Computed values

Compound, Symmetry, Case, Method, Remark, Substitution energy [eV]
BaMgF₂Cl₂, "Cm, no. 8", "oxygen atom occupying a chlorine lattice site (O_Cl) (site 2 of 4), substituted fraction x = 1/8", SevenNet-0 (machine-learned potential), -, 1.9
galena (PbS), "Fm3̄m, no. 225", "selenium atom occupying a sulfur lattice site (Se_S), substituted fraction x = 1/16", DFT-r2SCAN, -, 0.0
gamma-GaSe, -, "chlorine atom occupying a selenium lattice site (Cl_Se) (site 1 of 2), (0001)-oriented, in-plane biaxial strain of -1%, 1 of 14 sites doped", DFT (LDA), doubtful: it includes the strain energy of another functional's geometry, 0.7
Sn₄S₅Se₃, "P1, no. 1", "iodine atom occupying a selenium lattice site (I_Se) (site 1 of 3), substituted fraction x = 1/6", r²SCAN+rVV10, doubtful: it includes the strain energy of another functional's geometry, 0.2
FeNiB₂, "Amm2, no. 38", "aluminum atom occupying a nickel lattice site (Al_Ni), substituted fraction x = 1/6", MACE-MPA-0 (machine-learned potential), -, 0.4
YScGaN₃, "P3m1, no. 156", "calcium atom occupying a scandium lattice site (Ca_Sc), substituted fraction x = 1/4", r²SCAN+rVV10, -, 3.5
tetragonal AgInSe₂, -, "tin atom occupying an indium lattice site (Sn_In), substituted fraction x = 1/8", DFT-PBE, -, 0.8
NbW₂S₄Se₂, "Cm, no. 8", "iodine atom occupying a sulfur lattice site (I_S) (site 3 of 4), substituted fraction x = 1/12", DFT-r2SCAN, doubtful: it includes the strain energy of another functional's geometry, 1.1
Ni, Fm-3m, "Au substituting for Ni, 1 in 27", DFT-PBEsol, -, 0.6
Hf₂N₂S, "P6₃/mmc, no. 194", "fluorine atom occupying a sulfur lattice site (F_S), substituted fraction x = 1/6", DFT-PBEsol, -, -0.9
BaPbTi₂O₆, "I4mm, no. 107", "antimony atom occupying a lead lattice site (Sb_Pb), substituted fraction x = 1/4", vdW-DF2, doubtful: it includes the strain energy of another functional's geometry, 1.7
Ga₄TeSe₂S, "P3m1, no. 156", "germanium atom occupying a gallium lattice site (Ge_Ga) (site 2 of 4), substituted fraction x = 1/16", DFT (LDA), doubtful: it includes the strain energy of another functional's geometry, 1.6